Computed values

crystal, symmetry, system, method, remark, result
Bi_Ta substitutional defect in amorphous Ta₄N, -, site average, r2SCAN, a learned potential made the glass, "Bader charge on the Bi atom -0.70 e; Bader region volume of the Bi atom 24.2 Å^3; magnetic moment of the bismuth atom, m(Bi) 0 Bohr magnetons; first-neighbour distance of the Bi atom 2.74 angstrom"
Ta₅N₆, P6₃/mcm, bismuth dopant on a nitrogen site (Bi_N), r2SCAN, -, "Bader charge on Bi 0.51 e; Bi site moment, m(Bi) 0 Bohr magnetons; V_rel 16.5 Å^3; nearest Bi–N separation 2.41 angstrom; nearest Bi–Ta separation 2.73 angstrom"
Bi_Ru substitutional defect in amorphous Ru₅₀Zr₅₀, -, site average, r2SCAN, a learned potential made the glass, "Bader charge on the Bi atom -0.82 e; Bader region volume of the Bi atom 25.5 Å^3; magnetic moment of the bismuth atom, m(Bi) 0 Bohr magnetons; first-neighbour distance of the Bi atom 2.76 angstrom"
Bi_i in amorphous Hf₄₁Si₁₁N₄₈, -, "largest-void insertion with ionic relaxation, mean of the per-site values", r2SCAN, a learned potential made the glass, net Bader charge on Bi at the saddle point of the lowest-barrier jump -0.59 e; VB(Bi) at the TS of the lowest-Ea hop 30.9 Å^3; m_Bi at the transition state (TS) of the lowest-barrier hop 0 Bohr magnetons; minimum Bi–neighbour separation at the saddle point of the most facile hop 2.51 angstrom